1. Sr2Rh5B2 (space group R-3m): r²SCAN states at the Fermi level per eV per atom of its element (Sr 4d) 0.33, states at the Fermi level per eV per atom of its element (Rh 4d) 0.71, states at the Fermi level per eV per atom of its element (B 2p) 0.28
2. rhombohedral CrVSe3 (space group R-3): r²SCAN field gradient Vzz (Cr) 0.58 ×10²¹ V/m², field gradient's asymmetry (Cr) 0.00, quadrupole coupling size (Cr) 2.10 MHz, highest NQR line (Cr) 1.05 MHz, field gradient Vzz (V) 4.84 ×10²¹ V/m², field gradient's asymmetry (V) 0.00
3. tetragonal VWRhIr (space group I-4m2): r²SCAN plasma frequency 6.82 eV, rms Fermi velocity 5.83 ×10⁵ m/s, resistivity times mean free path 6.76 ×10⁻¹⁶ Ω m², lowest plasma frequency 5.92 eV, highest plasma frequency 7.23 eV, resistivity times mean free path along best axis 5.79 ×10⁻¹⁶ Ω m²
4. orthorhombic SrCaAu2In4 (space group Amm2): r²SCAN absorption of a small sphere in water (400 to 700 nm) 13 μm²/μm³, absorption of a small sphere in water (700 to 1350 nm) 5.6 μm²/μm³